Computed values

ωB97M-V//r2SCAN+rVV10 gives the reaction Al(NH2)* + 2 F* → AlF2(NH2)(g) at the added Al atom (originally bonded to 5 F) on α-AlF3(01-12) with one extra AlF3 formula unit (1.92 nm² slab cell) (remark: not checked against measurements) an energy to desorb the etch product of 3.82 eV.

r2SCAN+rVV10 predicts that the reaction Hf(OiPr)3* + F* → Hf vacancy + HfF(OiPr)3(g) at a top Hf atom (originally bonded to 6 F; already out on the surface, 6.3 Å from its lattice site) on fluorinated (-111) facet of m-HfO2 carrying 18.3 F per square nanometre (for a reconstructed variant of the surface, lateral cell area 1.31 nm²) (remark: not checked against measurements; includes a rearrangement of the surface; the surface has many rebuilt forms, and lower ones may exist; the surface is metastable, as it has a lower form) has an energy to desorb the etch product of 3.79 eV.

rev-vdW-DF2//r2SCAN+rVV10 predicts that the reaction La(HCOO)* + 2 Cl* → La vacancy + LaCl2(HCOO)(g) at a top La atom (originally bonded to 8 Cl) on (10-10) surface of LaCl3 (1.96 nm² slab cell) (remark: not checked against measurements) has an energy to desorb the etch product of 4.58 eV.

rev-vdW-DF2//r2SCAN+rVV10 gives the reaction Hf(OCH3)3* + F* → Hf vacancy + HfF(OCH3)3(g) at a top Hf atom (originally bonded to 6 F) on (-111) surface of HfF4 (1.78 nm² slab cell) (remark: not checked against measurements) an energy to desorb the etch product of 3.07 eV.

ωB97M-V//r2SCAN+rVV10 predicts that the reaction ZrBr3* + F* → Zr vacancy + ZrFBr3(g) at a top Zr atom (originally bonded to 6 F) on amorphous ZrF4 (1.39 nm² cell) (remark: not checked against measurements; a state may be metastable; one site of one small amorphous model) has an energy to desorb the etch product of 1.78 eV.